DFT results

With DFT (r2SCAN), we obtain for Bi diffusion by exchange with a vacancy in NTa2 (space group #162) (on Ta's site, paired with a vacancy of Ta) (remark: not checked against measurements; the host rearranges differently round the pair and the lone vacancy) a solute-vacancy binding energy (positive if they attract) of 1.78 eV. Calculations on Si migration by the vacancy mechanism in RuTi (space group Pm-3m) (on Ru's site, paired with a vacancy of Ru) with DFT (r2SCAN) (remark: not checked against measurements; a structure wasn't relaxed in its final electronic state) yield a solute-vacancy binding energy (positive if they attract) of 0.30 eV. With RPBE on r2SCAN geometries, we obtain for Au migration by the vacancy mechanism in W2C (space group P-31m) (on W's site, paired with a vacancy of W) (remark: not checked against measurements) a solute-vacancy binding energy (positive if they attract) of 0.62 eV. Calculations on vanadium diffusion by exchange with a vacancy in B2Hf (space group #191) (on Hf's site, paired with a vacancy of Hf) with RPBE on r2SCAN geometries (remark: not checked against measurements; may not be converged with the cell's size) yield a solute-vacancy binding energy (positive if they attract) of 0.31 eV. Calculations on Y diffusion by exchange with a vacancy in Ni2Si (space group #62) (on Ni's site, paired with a vacancy of Ni, axes b < a < c) with PBEsol on r2SCAN geometries (remark: not checked against measurements; the host rearranges differently round the pair and the lone vacancy) yield a solute-vacancy binding energy (positive if they attract) of 0.59 eV. Calculations on Sn diffusion by exchange with a vacancy in B2Zr (space group #191) (on Zr's site, paired with a vacancy of Zr) with optB86b-vdW on r2SCAN geometries (remark: not checked against measurements; may not be converged with the cell's size) yield a solute-vacancy binding energy (positive if they attract) of 0.51 eV. With DFT (r2SCAN), we obtain for Pt diffusion by exchange with a vacancy in Si2Zr (space group #63) (on Zr's site, paired with a vacancy of Zr, axes c < a < b) (remark: not checked against measurements; the host rearranges differently round the pair and the lone vacancy) a solute-vacancy binding energy (positive if they attract) of 0.21 eV. With optB86b-vdW on r2SCAN geometries, we obtain for Sb diffusion by exchange with a vacancy in CTa2 (space group #164) (on Ta's site, paired with a vacancy of Ta) (remark: not checked against measurements) a solute-vacancy binding energy (positive if they attract) of 2.03 eV. With RPBE on r2SCAN geometries, we obtain for Ir migration by the vacancy mechanism in Nb2N (space group P-31m) (on Nb's site, paired with a vacancy of Nb) (remark: not checked against measurements) a solute-vacancy binding energy (positive if they attract) of 0.50 eV. Calculations on Cd migration by the vacancy mechanism in AuAl2 (space group Fm-3m) (on Al's site, paired with a vacancy of Al) with DFT (r2SCAN) (remark: not checked against measurements) yield a solute-vacancy binding energy (positive if they attract) of 0.11 eV. Calculations on Ru diffusion by exchange with a vacancy in Al3Ni2 (space group #164) (on Ni's site, paired with a vacancy of Ni) with DFT (r2SCAN) (remark: not checked against measurements) yield a solute-vacancy binding energy (positive if they attract) of 0.13 eV. Calculations on vanadium diffusion by exchange with a vacancy in RuSi (space group #221) (on Ru's site, paired with a vacancy of Ru) with DFT (r2SCAN) (remark: not checked against measurements) yield a solute-vacancy binding energy (positive if they attract) of 0.01 eV. With optB86b-vdW on r2SCAN geometries, we obtain for diffusion of Ti-site Re via Ti vacancies in CNTi2 (space group #141) (an ordered alloy) (remark: not checked against measurements) a solute-vacancy binding energy (positive if they attract) of 0.50 eV. Calculations on Zr migration by the vacancy mechanism in ScAl (space group Pm-3m) (on Sc's site, paired with a vacancy of Sc) with optB86b-vdW on r2SCAN geometries (remark: not checked against measurements) yield a solute-vacancy binding energy (positive if they attract) of 0.08 eV. Calculations on Ru diffusion by exchange with a vacancy in Al3Nb (space group #139) (starting from Ru on Al's site and a vacancy of Al, whose lowest pair has Ru moved to Nb's site) with PBEsol on r2SCAN geometries (remark: not checked against measurements; the host rearranges differently round the pair and the lone vacancy) yield a solute-vacancy binding energy (positive if they attract) of -0.10 eV. Calculations on Sn migration by the vacancy mechanism in OsAl (space group Pm-3m) (on Al's site, paired with a vacancy of Al) with PBEsol on r2SCAN geometries (remark: not checked against measurements; in the lowest pair an atom of Os has filled the Al vacancy and left its own site empty) yield a solute-vacancy binding energy (positive if they attract) of 0.50 eV.